Computed values

Within DFT-r2SCAN, 4H-SiC (P63mc) with Sb on 6.25% of the C sites (3.0×10²¹ cm⁻³) (periodic array of neutral dopants, site beside 4 Si (hexagonal), at the undoped r2SCAN lattice, site symmetry 3m, no spin-orbit coupling) (remark: not checked against measurements; another form is close in energy, and other methods may prefer it; the valence band edge is ill-defined) is found to have a mean energy of the majority-spin Sb p level in the valence band (above the valence band edge) of -0.010 eV, a bottom of the majority-spin Sb p level in the valence band (above the valence band edge) of -0.260 eV, a top of the majority-spin Sb p level in the valence band (above the valence band edge) of 0.260 eV, a filling of the majority-spin Sb p level in the valence band of 100 % and a share on Sb of the majority-spin Sb p level in the valence band of 37 %.